Simulation summary

YSc$_{4}$InN$_{6}$ (space group Cm, monoclinic) was studied in r²SCAN, where its hole conductivity effective mass (directional harmonic mean) equals 0.431 m₀.
HfSiO$_{4}$ (space group Fmmm, orthorhombic) (ε$_{biax}$ = -1.2% in the (100) plane) was studied in LDA, where its hole conductivity effective mass (directional harmonic mean) equals 1.832 m₀.